Calculated properties

With PBEsol, we obtain for P_i^{0} in SrP4 (space group P21/c, #14) (30-atom cell) (remark: doubtful) a M_tot per cell of 0.397 μ_B and a maximum site-projected spin moment of 0.043 μ_B. Calculations on a neutral In vacancy (site 2 of 7) in In7GaAs6Sb2 (space group Pm) (32-atom cell) with r²SCAN+D3(BJ) (remark: doubtful: the moment doesn't fit the electron count, so bands are partly filled on this k-mesh) yield a M_tot per cell of 0.667 μ_B and a maximum site-projected spin moment of 0.064 μ_B. With PBEsol, we obtain for V_O^{0} (next to 4 Nd) in pyrochlore Nd2Sn2O7 (44-atom cell) a M_tot per cell of 26 μ_B and a maximum site-projected spin moment of 3.018 μ_B. Calculations on a neutral P vacancy (site 2 of 5) in InGaAl3P5 (space group Cm) (30-atom cell) with r2SCAN yield a M_tot per cell of 1 μ_B and a maximum site-projected spin moment of 0.075 μ_B.